Relaxed structures from a DFT study of interstitial Zn at the Ga core of the 30° Shockley partial in GaP (F-43m)

They can include metastable forms and reference structures, such as a clean host or a free molecule. Learned potentials proposed many of the starting structures, and made any amorphous part.

The defect in the dipole's cell (Ga288P288Zn, charge +1, net moment 1 μB), relaxed in r2SCAN:
577
Lattice="20.6184 -18.908 0.9328 19.5518 18.908 -0.8187 0 0 15.4207" pbc="T T T"
P 12.015 9.043 -0.347
Ga 27.618 9.832 -0.279
P 16.532 5.894 -0.179
P 23.218 5.89 -0.15
Ga 25.431 6.68 -0.202
P 18.739 9.032 -0.159
P 25.408 9.034 -0.204
Ga 14.261 9.816 -0.226
Ga 20.965 9.815 -0.154
P 14.291 12.184 -0.201
Ga 16.595 3.538 -0.115
Ga 18.762 6.673 -0.148
P 20.969 12.175 -0.119
Ga 16.533 12.964 -0.126
Ga 23.189 12.96 -0.147
P 23.212 15.32 -0.074
Ga 14.625 0.396 0.049
P 16.599 15.328 -0.042
Ga 18.84 16.132 -0.019
P 12.469 -0.443 0.138
Ga 25.807 -2.772 0.212
Ga 12.492 -2.808 0.275
Ga 10.314 -6.058 0.449
P 30.467 -3.437 0.398
Ga 30.42 -5.857 0.475
P 10.345 -3.744 0.454
P 8.068 -6.737 0.568
Ga 5.864 -2.789 0.686
P 5.906 -0.412 0.821
Ga 32.753 -2.798 0.873
Ga 3.759 0.426 0.927
P 39.644 -0.407 1.059
Ga 37.446 0.403 1.118
P 4.059 2.773 1.154
Ga 6.329 3.543 1.217
P 32.918 -0.392 1.256
P 6.384 5.905 1.316
Ga 33.175 3.614 1.439
P 33.203 5.958 1.475
Ga 8.639 6.661 1.497
P 9.212 -0.602 1.613
P 10.983 2.696 1.622
P 30.962 2.89 1.602
Ga 28.754 6.733 1.606
P 28.742 9.076 1.628
Ga 10.896 9.849 1.558
Ga 13.211 3.529 1.729
P 13.16 5.89 1.655
P 26.554 5.91 1.718
Ga 15.399 6.674 1.735
P 15.386 9.036 1.715
Ga 24.296 9.815 1.732
P 28.92 -0.401 1.829
P 17.72 2.745 1.836
P 24.397 2.748 1.832
Ga 19.942 3.53 1.844
Ga 26.597 3.553 1.768
P 19.881 5.888 1.788
Ga 22.103 6.673 1.778
P 22.077 9.03 1.769
Ga 17.622 9.817 1.766
P 17.64 12.179 1.803
P 24.293 12.171 1.763
Ga 19.869 12.968 1.819
Ga 24.518 0.391 1.93
P 19.921 15.33 1.902
Ga 22.147 16.131 1.882
P 15.647 -0.401 2.03
P 22.313 -0.406 1.969
Ga 11.303 0.374 1.991
Ga 17.858 0.391 1.987
P 18.012 -16.139 2.119
Ga 20.239 -15.34 2.087
P 20.224 -3.546 2.107
Ga 15.775 -2.759 2.13
Ga 22.445 -2.764 2.11
P 20.298 -12.981 2.162
Ga 15.869 -12.176 2.219
Ga 22.53 -12.195 2.172
P 15.867 -9.823 2.243
P 22.551 -9.833 2.199
Ga 24.788 -9.052 2.242
Ga 18.089 -9.042 2.2
P 18.064 -6.686 2.185
P 24.78 -6.688 2.215
Ga 20.288 -5.904 2.169
P 13.57 -3.562 2.219
P 26.979 -3.535 2.187
Ga 29.224 -2.748 2.249
Ga 13.611 -5.92 2.26
Ga 27.019 -5.901 2.283
Ga 9.189 -2.889 2.306
Ga 30.971 0.66 2.333
P 29.279 -9.865 2.388
Ga 11.417 -9.072 2.369
P 11.403 -6.724 2.396
P 31.54 -6.675 2.446
Ga 6.955 -5.959 2.509
P 6.974 -3.608 2.56
Ga 7.213 0.392 2.628
Ga 33.798 -5.941 2.659
P 33.882 -3.575 2.78
Ga 36.135 -2.786 2.839
P 2.733 -0.407 2.86
Ga 0.538 0.406 2.917
P 36.354 -0.422 3.033
P 7.498 2.71 3.132
Ga 34.19 0.403 3.181
P 34.258 2.777 3.334
Ga 32.099 6.728 3.422
Ga 9.778 3.444 3.475
Ga 29.881 3.704 3.538
P 9.773 5.834 3.456
P 29.86 6.022 3.534
P 12.017 9.037 3.512
Ga 12.012 6.658 3.559
P 25.414 9.043 3.649
Ga 14.261 9.814 3.634
Ga 27.629 9.837 3.573
P 14.347 2.74 3.698
P 27.726 2.764 3.681
Ga 16.584 3.527 3.744
P 16.526 5.887 3.678
P 23.225 5.893 3.703
Ga 18.758 6.671 3.708
Ga 25.439 6.688 3.65
P 18.74 9.031 3.695
Ga 20.967 9.818 3.701
P 14.287 12.182 3.667
P 20.98 12.181 3.735
Ga 16.528 12.963 3.735
Ga 23.204 12.971 3.707
Ga 27.802 0.39 3.809
P 21.07 2.744 3.78
Ga 23.28 3.534 3.754
P 16.592 15.326 3.834
P 23.258 15.336 3.778
Ga 18.827 16.128 3.847
P 18.999 -0.403 3.907
P 25.615 -0.409 3.883
Ga 14.471 0.39 3.927
Ga 21.204 0.388 3.886
P 21.333 -16.136 4.01
Ga 23.574 -15.339 4.021
Ga 19.109 -2.76 4.025
P 12.228 -0.418 4.036
Ga 16.921 -15.335 4.067
P 16.966 -12.975 4.132
P 23.641 -12.979 4.104
Ga 19.19 -12.189 4.098
P 19.201 -9.829 4.125
Ga 21.43 -9.046 4.123
P 21.412 -6.686 4.105
Ga 16.952 -5.906 4.114
Ga 23.645 -5.909 4.128
P 16.897 -3.549 4.055
P 23.59 -3.549 4.055
Ga 12.438 -2.772 4.134
Ga 25.822 -2.764 4.084
Ga 25.885 -12.199 4.167
P 25.916 -9.832 4.184
Ga 14.759 -9.048 4.182
P 14.736 -6.695 4.173
P 28.172 -6.67 4.24
P 12.545 -9.841 4.264
Ga 28.161 -9.05 4.29
Ga 10.259 -5.9 4.312
Ga 30.415 -5.851 4.336
P 10.22 -3.51 4.324
P 30.446 -3.457 4.253
P 8.06 -6.719 4.423
Ga 5.936 -2.788 4.535
P 6.185 -0.421 4.631
Ga 32.73 -2.755 4.681
Ga 3.939 0.398 4.75
Ga 31.003 0.623 4.847
P 39.587 -0.41 4.934
Ga 37.395 0.404 5.01
P 4.089 2.76 5
P 33.054 -0.421 5.077
Ga 6.347 3.532 5.058
P 6.394 5.898 5.16
Ga 33.192 3.624 5.283
P 33.208 5.966 5.333
Ga 8.643 6.66 5.346
P 30.989 2.885 5.426
Ga 10.895 9.853 5.412
P 10.941 2.672 5.502
P 13.149 5.871 5.515
Ga 28.749 6.742 5.484
P 28.74 9.083 5.49
Ga 13.191 3.503 5.594
Ga 26.597 3.549 5.601
P 19.882 5.888 5.641
P 26.552 5.908 5.569
Ga 15.392 6.662 5.591
Ga 22.103 6.672 5.629
P 15.385 9.026 5.57
P 22.076 9.029 5.623
Ga 17.621 9.811 5.621
Ga 24.294 9.812 5.586
P 24.288 12.166 5.623
P 29.047 -0.36 5.718
P 17.724 2.746 5.687
P 24.396 2.747 5.685
Ga 19.945 3.531 5.696
P 17.643 12.174 5.656
Ga 19.873 12.966 5.671
P 19.932 15.329 5.75
Ga 22.157 16.136 5.724
P 15.667 -0.406 5.826
P 22.305 -0.407 5.834
Ga 17.87 0.391 5.806
Ga 24.507 0.389 5.803
Ga 20.231 -15.338 5.948
P 18.002 -16.138 5.982
P 20.294 -12.978 6.019
Ga 22.526 -12.188 6.03
P 18.065 -6.683 6.045
Ga 20.29 -5.903 6.027
P 13.572 -3.567 6.041
P 20.231 -3.545 5.964
P 26.993 -3.523 6.05
Ga 15.775 -2.763 5.969
Ga 22.455 -2.764 5.964
Ga 11.173 0.364 6.041
Ga 15.873 -12.173 6.075
P 15.869 -9.82 6.103
P 22.551 -9.827 6.055
Ga 18.091 -9.04 6.059
Ga 24.789 -9.047 6.101
P 24.785 -6.682 6.072
Ga 13.615 -5.924 6.1
Ga 27.025 -5.892 6.142
Ga 29.233 -2.706 6.099
P 29.281 -9.867 6.242
Ga 11.417 -9.075 6.191
P 11.405 -6.729 6.188
P 31.533 -6.673 6.301
Ga 6.949 -5.97 6.375
Ga 9.157 -2.887 6.374
Ga 33.783 -5.92 6.518
P 6.949 -3.623 6.454
P 33.832 -3.551 6.622
Ga 36.094 -2.772 6.697
P 2.764 -0.4 6.652
Ga 0.562 0.406 6.729
Ga 7.082 0.409 6.683
P 36.269 -0.405 6.924
P 7.46 2.738 7.01
P 9.154 -0.596 7.06
Ga 34.071 0.433 7.057
P 34.239 2.792 7.196
Ga 9.755 3.464 7.344
P 9.765 5.846 7.314
Ga 32.089 6.736 7.278
Ga 29.878 3.61 7.38
P 29.871 5.961 7.382
Ga 12.009 6.661 7.413
P 12.016 9.038 7.364
Ga 27.617 9.833 7.429
P 27.702 2.781 7.533
P 16.532 5.893 7.533
Ga 25.43 6.681 7.502
P 25.407 9.035 7.502
Ga 14.26 9.817 7.485
P 14.288 12.185 7.512
Ga 27.859 0.432 7.611
P 14.37 2.74 7.552
P 21.064 2.742 7.635
Ga 16.595 3.537 7.595
Ga 23.276 3.532 7.607
P 23.218 5.889 7.557
Ga 18.762 6.673 7.563
P 18.74 9.031 7.552
Ga 20.966 9.815 7.556
P 20.97 12.174 7.592
Ga 16.53 12.966 7.584
Ga 23.19 12.96 7.564
P 23.214 15.319 7.638
P 25.659 -0.398 7.724
Ga 21.175 0.384 7.743
P 16.598 15.329 7.67
Ga 18.838 16.132 7.693
P 12.469 -0.442 7.848
P 18.962 -0.401 7.765
Ga 14.624 0.396 7.759
P 21.341 -16.138 7.857
Ga 16.911 -15.337 7.929
Ga 23.582 -15.342 7.865
P 16.88 -3.544 7.909
P 23.596 -3.544 7.91
Ga 19.096 -2.758 7.876
Ga 25.829 -2.755 7.945
P 16.963 -12.977 7.99
P 23.644 -12.982 7.951
Ga 19.187 -12.191 7.956
Ga 25.889 -12.209 8.016
P 19.202 -9.83 7.981
P 25.916 -9.84 8.038
Ga 14.748 -9.045 8.038
Ga 21.431 -9.046 7.981
P 14.722 -6.688 8.03
P 21.416 -6.686 7.96
Ga 16.941 -5.902 7.969
Ga 23.648 -5.905 7.985
Ga 12.491 -2.808 7.985
P 12.525 -9.819 8.121
Ga 28.159 -9.053 8.145
P 28.167 -6.673 8.098
P 30.423 -3.456 8.103
Ga 10.314 -6.058 8.159
Ga 30.408 -5.848 8.193
P 10.345 -3.744 8.165
P 8.068 -6.735 8.278
Ga 5.865 -2.789 8.397
Ga 32.69 -2.727 8.543
P 5.907 -0.412 8.532
Ga 3.76 0.425 8.639
P 39.635 -0.407 8.772
Ga 37.432 0.399 8.836
P 32.873 -0.371 8.94
P 4.059 2.773 8.865
Ga 6.329 3.543 8.928
P 6.384 5.904 9.027
Ga 33.171 3.614 9.153
P 33.2 5.958 9.186
Ga 8.638 6.661 9.208
P 9.213 -0.602 9.324
P 10.984 2.696 9.332
P 30.954 2.9 9.315
Ga 28.751 6.741 9.315
P 28.741 9.083 9.337
Ga 10.895 9.851 9.265
Ga 13.212 3.529 9.44
P 13.161 5.89 9.366
P 26.55 5.919 9.421
Ga 15.399 6.674 9.445
P 15.386 9.036 9.425
Ga 24.297 9.814 9.441
P 17.72 2.745 9.545
P 24.394 2.749 9.538
Ga 26.59 3.565 9.463
P 19.882 5.887 9.497
Ga 22.103 6.672 9.487
P 22.078 9.03 9.479
Ga 17.621 9.817 9.476
P 17.639 12.179 9.512
P 24.294 12.171 9.473
Ga 19.869 12.967 9.529
P 28.887 -0.404 9.583
Ga 24.514 0.39 9.633
Ga 19.942 3.53 9.553
P 19.921 15.33 9.612
Ga 22.147 16.131 9.593
P 15.648 -0.401 9.739
P 22.309 -0.407 9.673
Ga 11.304 0.374 9.702
Ga 17.858 0.391 9.695
P 18.01 -16.142 9.833
Ga 20.236 -15.342 9.8
P 20.224 -3.546 9.81
Ga 15.775 -2.759 9.839
Ga 22.445 -2.765 9.812
Ga 30.934 0.63 9.848
P 20.296 -12.983 9.873
Ga 15.866 -12.177 9.931
Ga 22.528 -12.196 9.884
P 22.549 -9.835 9.91
Ga 18.088 -9.043 9.911
P 18.064 -6.686 9.894
P 24.777 -6.69 9.928
Ga 20.287 -5.904 9.878
P 13.57 -3.561 9.929
P 26.975 -3.535 9.914
P 15.866 -9.824 9.953
Ga 24.785 -9.053 9.954
Ga 13.611 -5.919 9.971
Ga 27.015 -5.9 10.001
Ga 9.19 -2.89 10.017
Ga 29.221 -2.74 9.977
P 29.278 -9.867 10.101
Ga 11.417 -9.07 10.08
P 11.403 -6.722 10.107
P 31.535 -6.679 10.15
Ga 6.956 -5.96 10.22
P 6.975 -3.608 10.271
Ga 7.214 0.392 10.339
Ga 33.784 -5.921 10.361
P 33.848 -3.555 10.449
Ga 36.108 -2.785 10.537
P 2.731 -0.408 10.57
Ga 0.535 0.404 10.627
P 36.321 -0.421 10.746
Ga 34.13 0.369 10.85
P 7.498 2.71 10.843
P 34.246 2.756 11.04
Ga 32.097 6.729 11.133
Ga 9.778 3.445 11.186
Ga 29.873 3.716 11.248
P 9.773 5.835 11.167
P 29.855 6.032 11.242
P 12.015 9.04 11.22
Ga 12.012 6.66 11.269
Ga 14.258 9.821 11.34
Ga 27.629 9.837 11.285
Ga 27.735 0.438 11.449
P 14.348 2.74 11.409
P 27.706 2.798 11.384
P 16.526 5.887 11.388
P 23.224 5.893 11.412
Ga 18.758 6.67 11.418
Ga 25.437 6.691 11.359
P 18.74 9.031 11.406
P 25.413 9.045 11.359
Ga 20.968 9.818 11.411
P 14.282 12.189 11.366
P 20.98 12.18 11.445
Ga 16.524 12.964 11.441
Ga 23.204 12.97 11.418
P 21.068 2.743 11.489
Ga 16.585 3.527 11.454
Ga 23.278 3.535 11.462
P 16.582 15.327 11.531
P 23.258 15.335 11.489
P 18.998 -0.404 11.615
P 25.58 -0.416 11.598
Ga 14.472 0.39 11.638
Ga 21.201 0.387 11.593
Ga 18.819 16.128 11.551
P 21.332 -16.138 11.721
Ga 23.572 -15.339 11.731
Ga 19.11 -2.761 11.732
P 12.229 -0.418 11.746
Ga 16.906 -15.345 11.777
P 16.96 -12.983 11.842
P 23.64 -12.98 11.814
Ga 19.184 -12.194 11.808
P 19.196 -9.834 11.835
Ga 21.425 -9.051 11.834
P 21.405 -6.691 11.814
Ga 16.952 -5.906 11.823
Ga 23.636 -5.912 11.84
P 23.569 -3.552 11.759
P 16.897 -3.549 11.763
Ga 12.439 -2.771 11.845
Ga 25.801 -2.778 11.811
Ga 25.884 -12.2 11.877
P 25.915 -9.834 11.895
Ga 14.759 -9.048 11.892
P 14.736 -6.695 11.883
P 12.545 -9.84 11.975
Ga 28.158 -9.043 12
P 28.17 -6.666 11.953
Ga 10.259 -5.9 12.023
Ga 30.413 -5.824 12.031
P 10.221 -3.51 12.035
P 30.44 -3.453 11.957
P 8.06 -6.718 12.135
Ga 5.936 -2.789 12.246
P 6.185 -0.422 12.341
Ga 32.703 -2.765 12.37
Ga 30.955 0.662 12.378
Ga 3.94 0.398 12.459
P 39.58 -0.409 12.641
Ga 37.385 0.401 12.707
P 4.089 2.76 12.71
P 33.001 -0.42 12.802
Ga 6.347 3.532 12.768
P 6.394 5.899 12.87
Ga 33.185 3.617 12.986
P 33.207 5.96 13.042
P 30.98 2.888 13.124
Ga 8.643 6.663 13.055
Ga 10.894 9.858 13.12
P 10.941 2.672 13.212
P 13.149 5.873 13.225
Ga 28.75 6.741 13.198
P 28.74 9.082 13.203
Ga 13.192 3.505 13.304
Ga 26.583 3.562 13.311
P 26.548 5.917 13.282
Ga 15.392 6.665 13.3
Ga 22.104 6.671 13.341
P 15.383 9.029 13.277
P 22.076 9.028 13.334
Ga 17.62 9.813 13.33
Ga 24.295 9.811 13.298
P 24.288 12.165 13.334
P 28.969 -0.355 13.371
P 17.725 2.745 13.398
P 24.387 2.75 13.397
Ga 19.946 3.53 13.407
P 19.883 5.887 13.351
P 17.641 12.176 13.363
Ga 19.871 12.967 13.38
Ga 22.154 16.136 13.432
P 15.668 -0.406 13.536
P 22.29 -0.41 13.546
Ga 17.872 0.39 13.517
Ga 24.486 0.392 13.511
P 19.927 15.329 13.456
P 17.997 -16.141 13.69
Ga 20.226 -15.341 13.657
P 20.29 -12.982 13.729
Ga 22.521 -12.193 13.74
Ga 20.286 -5.906 13.737
P 20.223 -3.547 13.675
Ga 15.777 -2.764 13.679
Ga 22.445 -2.768 13.674
Zn 29.151 -2.758 13.747
Ga 15.87 -12.175 13.784
P 15.868 -9.822 13.813
P 22.544 -9.834 13.765
Ga 24.78 -9.054 13.809
Ga 18.089 -9.043 13.769
P 18.062 -6.686 13.755
P 24.772 -6.695 13.781
Ga 13.615 -5.924 13.811
Ga 27.001 -5.88 13.842
P 13.573 -3.567 13.751
P 26.951 -3.532 13.757
Ga 11.174 0.364 13.751
Ga 11.417 -9.075 13.902
P 11.406 -6.729 13.899
P 29.281 -9.864 13.951
P 31.535 -6.667 13.999
Ga 6.949 -5.97 14.087
Ga 9.157 -2.887 14.084
Ga 33.786 -5.922 14.222
P 6.949 -3.624 14.165
P 33.836 -3.554 14.317
Ga 36.096 -2.779 14.401
P 2.764 -0.401 14.36
Ga 0.562 0.406 14.433
Ga 7.082 0.41 14.393
P 36.28 -0.411 14.632
Ga 34.089 0.422 14.75
P 7.46 2.738 14.72
P 9.154 -0.595 14.77
P 34.235 2.785 14.902
P 9.765 5.847 15.024
Ga 32.089 6.731 14.986
Ga 30.771 -0.722 15.108
Ga 9.755 3.465 15.054
Ga 29.878 3.594 15.087
P 29.873 5.949 15.093
Ga 12.009 6.664 15.124
P 27.691 2.792 15.242
Ga 27.799 0.446 15.291
P 14.371 2.74 15.262
P 21.064 2.741 15.348
Ga 23.276 3.533 15.322
P 25.629 -0.41 15.432
P 18.96 -0.402 15.479
Ga 21.173 0.384 15.459
P 21.341 -16.138 15.565
Ga 16.907 -15.34 15.636
Ga 23.582 -15.341 15.574
P 16.88 -3.544 15.621
P 23.576 -3.548 15.626
Ga 19.097 -2.759 15.589
P 16.961 -12.979 15.699
P 23.645 -12.981 15.66
Ga 19.186 -12.193 15.666
Ga 25.891 -12.207 15.726
P 19.2 -9.833 15.692
P 25.918 -9.837 15.747
Ga 14.747 -9.046 15.748
Ga 21.428 -9.049 15.691
P 14.721 -6.69 15.741
P 21.411 -6.69 15.671
Ga 16.94 -5.903 15.681
Ga 23.642 -5.909 15.692
P 12.525 -9.823 15.831
P 28.168 -6.662 15.797
Ga 28.161 -9.045 15.852
